Within r2SCAN, hydrogen at the Σ17 (410)[001] symmetric tilt boundary in face-centered cubic copper (one solute atom per 0.79 nm²) (remark: not checked against measurements) is found to have a free surface segregation energy E_seg (bulk Cu interstitial reference, most stable site on either fracture surface, exothermic negative) of -0.72 eV.